Calculated properties

With DFT (r2SCAN), we obtain for monoclinic TlInSe2O6F2 (Pm) (remark: doubtful: the cell and its end members may not have kept one structure) a mixing energy relative to InSeO3F and TlSeO3F in the P21/m structure of 7.134 meV atom⁻¹.